{"formula": "baddeleyite-type HfO₂", "case": "tin–fluorine defect pair (Sn_Hf–Fᵢ)", "xc": "DFT-HSE06", "remark": "Sn_Hf–F_i can rearrange into a lower defect; the host may rearrange around F_i(0); F_i can rearrange into a lower defect", "association energy for neutral defects (isolated defects minus complex) [eV]": -0.03}
{"formula": "hexagonal GaN", "case": "fluorine–hydrogen defect pair (Fᵢ–Hᵢ)", "xc": "DFT-HSE06", "remark": "F_i–H_i can rearrange into a lower defect; F_i can rearrange into a lower defect", "association energy for Fermi energy at mid-gap (isolated defects minus complex) [eV]": 1.40, "association energy for Fermi energy at the conduction band edge (isolated defects minus complex) [eV]": 0.67, "association energy for neutral defects (isolated defects minus complex) [eV]": 3.93}